Calculated properties

Task: estimate the PET-OMat-S (machine-learned potential) result for RuCoPd2Si8 in P2/m (remark: doubtful: it relaxed to a cell whose proportions differ from the given one's by over 8%).
Answer: softest optical mode frequency at q = 0 (negative if unstable) 62.18 cm-1

Q: What does DFT-r2SCAN give for Mg3Hf2O7 in Cmc2_1 (remark: doubtful)?
A: The m_h* (harmonic average over directions) is 1.075 m₀.

Task: estimate the DFT-PBE result for a sheet of Ge2SSe (+4.8% biaxial strain in its plane) (remark: without LO-TO splitting).
Answer: highest-frequency Γ mode without LO–TO splitting 315 cm-1

Q: What does rev-vdW-DF2 give for AlBN2 in P-6m2?
A: The E_f is -0.50 eV per atom.